{"formula": "amorphous HfO2 surface with an OH density of 6.7 nm⁻²", "case": "reaction O-H* + HfCl4 → O-HfCl3* + HCl at a full inhibitor layer of butanoic acid (bound by nPrCOOH + OH* → C4H7O2* + H2O; 5.0 per nm²), 1.19 nm² slab cell, gas phase at 10 Pa", "xc": "transition-state theory on rev-vdW-DF2//r²SCAN+rVV10", "remark": "not checked against measurements; a lower path may exist; from a constrained structure, not a true saddle; one patch of a glass that a learned potential made; the final products' energy is unknown; with estimated vibrations", "log10 of the net turnover frequency in s⁻¹ at 150 °C, neglecting competing reactions": -36.5, "log10 of the net turnover frequency in s⁻¹ at 250 °C, neglecting competing reactions": -29.7, "log10 of the net turnover frequency in s⁻¹ at 350 °C, neglecting competing reactions": -25.1}